{"formula": "dissociation of Mo(PF3)6* into Mo(PF3)5* and PF3* on Mo/N-terminated β-Mo2N(001)", "xc": "optB88-vdW//rev-vdW-DF2", "remark": "this method puts whole depositions too far uphill", "reaction energy with each species adsorbed separately [eV]": -2.41}
{"formula": "amorphous gallium zinc oxide with an atomic Ga:Zn ratio of 2:1", "case": "Ga atom (neighbours O at 1.83, 1.84 and 1.91 Å; H at 1.64 Å; nearest metal Zn at 3.16 Å; 1.64 Å from the defect) at interstitial H (charge -1; as H on metal; nearest metals Ga at 1.6 Å, Zn at 1.8 Å, Zn at 3.0 Å, Ga at 3.4 Å and Ga at 3.4 Å)", "xc": "r²SCAN", "remark": "such values missed their lab check; a learned potential made the glass; usually not the lowest form at this charge", "⁷¹Ga QCC (C_Q) [MHz]": 17.1, "asymmetry parameter η of the electric field gradient tensor": 0.43}
{"formula": "ZrN", "sg": "Fm-3m, cubic", "case": "Pd hopping between interstitial positions", "xc": "PBEsol on r²SCAN geometries", "remark": "not checked against measurements", "barrier to long-range 3D migration [eV]": 0.67, "solution energy at the highest saddle point, relative to bulk Pd [eV]": 9.04, "energy cost of the true interstitial over the most stable form, where it replaces a host atom on its site [eV]": 0.56, "E_m for the direct interstitial mechanism, solute never residing on a host site [eV]": 0.14}
{"formula": "(001)-oriented monoclinic ZrO2 after surface hydroxylation (7.5 × 10¹⁴ OH/cm² in bridging sites)", "case": "O atom (in C2H3O2; bonded to C; accepting 2 H bonds from O) of reacted acetic acid (split into C2H3O2 (on Zr) and H (on O)), surface coverage 0.93 nm⁻²", "xc": "PBEsol ΔSCF on r²SCAN+rVV10 geometries", "remark": "its lab check passed, but had no case like this; other products may be lower", "E_B(O 1s) (adsorbate-free surface E_vac = 0, calibrated to one experimental line) [eV]": 536.63, "oxygen 1s core-electron binding energy shift (ΔCEBE) from the same level in the substrate [eV]": 1.49}
{"formula": "zircon (ZrSiO4)", "case": "V_Zr defect, μ_tot(q = +2) = 2 μB, μ_tot(q = +1) = 1 μB", "xc": "r²SCAN", "remark": "the spin is unsure; from an extrapolated curve; such values missed their lab check", "structural relaxation energy of the q = +2 state from the atomic positions of the q = +1 state [eV]": 0.65, "mean number of phonons emitted (Huang–Rhys factor) on relaxing in charge state +2 from the charge +1 geometry": 14}
{"formula": "C6H6/Pt(111) adsorption system", "xc": "detailed balance with unit sticking on optB88-vdW//rev-vdW-DF2", "remark": "the same calculation in rev-vdW-DF2 missed its lab check on binding energies", "lg(k_des/s⁻¹) at T = 200 °C": -1.1, "lg(k_des/s⁻¹) at T = 300 °C": 2.2, "lg(k_des/s⁻¹) at T = 400 °C": 4.5}
{"formula": "zinc-blende SiGe", "sg": "F-43m", "case": "Au on Si's site, an ordered alloy, charge 0, spin 1/2, about Cs symmetry", "xc": "r²SCAN on HSE06 geometries", "remark": "not the lowest state that a search found; the ground state is unsure; sensitive to the k-mesh", "N↑ − N↓ summed over all Au atoms [electrons]": 0.16, "N↑ − N↓ summed over all Ge atoms [electrons]": 0.56, "N↑ − N↓ summed over all Si atoms [electrons]": 0.28}
{"formula": "fluorine atom adsorbed on the Co/Si termination of CoSi(100)", "case": "F coverage 1.3 atoms/nm², lowest-energy site", "xc": "rev-vdW-DF2", "frozen-host frequency of the lowest-lying of the three vibrational modes of the fluorine atom [1/cm]": 107, "second lowest of the three F normal-mode frequencies in a rigid host [1/cm]": 125, "ν_max(F) (highest of 3 modes, fixed host) [1/cm]": 574}
{"formula": "zero-bias MIM junction of FE Hf0.5Zr0.5O2(001) (Pca2_1) with Mo(110) on both sides", "case": "film of 8 cation layers, cation-ordered alloy, lattice-matched bcc Mo, sharp interfaces and a single domain, cubic fluorite as the P = 0 reference, upward polarization, one extra H atom between bottom-counted cation planes 2 and 3, areal density (1/79) Å⁻², no net charge in the cell, plane numbering starting at the interface P points away from", "xc": "r²SCAN+rVV10", "remark": "not checked against measurements", "local cation–anion polar displacement normal to the interface at cation plane 2 [Å]": 0.21, "local cation–anion polar displacement normal to the interface at cation plane 3 [Å]": 0.30, "local cation–anion polar displacement normal to the interface at cation plane 4 [Å]": 0.30, "local cation–anion polar displacement normal to the interface at cation plane 5 [Å]": 0.30, "local cation–anion polar displacement normal to the interface at cation plane 6 [Å]": 0.30, "local cation–anion polar displacement normal to the interface at cation plane 7 [Å]": 0.30}
{"formula": "hydroxylated β-Ga2O3 substrate, (010) face, OH site density 5.8 nm^-2 (terminal) and 5.8 nm^-2 (bridging)", "case": "reaction O-InMe(dmp)* + H2O → O-In(OH)(dmp)* + CH4 (co-reactant's ligand exchange; following O-H* + InMe2(dmp) → O-InMe(dmp)* + CH4; the grafted In is bonded to two OH of the surface; dmp = 3-dimethylaminopropyl), 1.37 nm² surface cell", "xc": "transition-state theory on rev-vdW-DF2//r²SCAN+rVV10", "remark": "r2SCAN+rVV10 missed its lab check on barriers; a higher saddle may lie on the way; the barrier may be largely the molecule's release from another site", "log₁₀ of the first-order rate constant for reaction from the adsorbed state, in s⁻¹, at 300 °C": 1.4, "log₁₀ of the first-order rate constant for reaction from the adsorbed state, in s⁻¹, at 400 °C": 3.0}
{"formula": "encounter complex of MoBr4 and (CH3)3CNH2 in the gas-phase protolysis yielding Mo((CH3)3CNH)Br3 and HBr", "case": "triplet multiplicity", "xc": "ωB97X-D3(BJ)", "entropy with respect to the infinitely separated reactants (298 K, 1 bar) [J/(mol K)]": -168.3, "Hirshfeld charge of the first reactant fragment [e]": -0.18, "net spin population on the first reactant fragment": 1.96}
{"formula": "gas-phase reaction HfI(OMe)3 → Hf(OMe)3 + I", "xc": "a collision-limit estimate on r²SCAN-D4//PBE0-D3(BJ)", "remark": "not checked against measurements", "log10 of the upper limit to the high-pressure-limit rate constant (s⁻¹) at 200 °C": -22.9, "log10 of the upper limit to the high-pressure-limit rate constant (s⁻¹) at 300 °C": -15.8, "log10 of the upper limit to the high-pressure-limit rate constant (s⁻¹) at 400 °C": -10.8}